DFT results

* SrCoNiAs2 (I-4m2): r2SCAN states at the Fermi level 0.52 per eV per atom
* BaMg2In4Al (R-3m): r2SCAN states at the Fermi level 0.39 per eV per atom